HSE run on ordered Ga0.5In0.5Se in #160 finished: calculated electronic band gap = 0.28 eV
HSE06+D3(BJ) run on C2H2O4 in #14 finished: calculated electronic band gap = 5.06 eV
HSE run on ordered Si0.75Ge0.25O2 in #47 finished: calculated electronic band gap = 6.22 eV
PBEsol+SOC run on Sc2V2O7 in #12 finished: calculated electronic band gap = 0.19 eV